DFT results

compound  space group  theory  result
Y2Ir4ZnGe3  P-4m2  r2SCAN meta-GGA  states at Fermi level with spin-orbit coupling 0.55 per eV per atom
Ti4Ir7Ge6  Im-3m  r2SCAN meta-GGA  states at Fermi level with spin-orbit coupling 0.29 per eV per atom
NiIrAs  P4/nmm  r2SCAN meta-GGA  states at Fermi level with spin-orbit coupling 0.12 per eV per atom
V2CrIrN  P4/mmm  r2SCAN meta-GGA  states at Fermi level with spin-orbit coupling 0.64 per eV per atom; cohesive energy with spin-orbit coupling 5.47 eV/atom
Mo3PtB3  Cmcm  r2SCAN meta-GGA  states at Fermi level with spin-orbit coupling 0.37 per eV per atom
RhIn6Bi2  P-62m  r2SCAN+rVV10  states at Fermi level with spin-orbit coupling 0.43 per eV per atom
Sc3IrIn2Al3  P-62m  r2SCAN meta-GGA  states at Fermi level with spin-orbit coupling 0.30 per eV per atom
TaCo2B2  I4/mmm  r2SCAN meta-GGA  states at Fermi level with spin-orbit coupling 0.49 per eV per atom; cohesive energy with spin-orbit coupling 6.33 eV/atom